Simulation summary

## Ta3NbW2Mo2 (space group #107)
WC results
remark: doubtful: it includes the strain energy of another functional's geometry
formation energy referenced to the P4/mmm phases of Ta2WMo and Nb2WMo: -0.687 meV/atom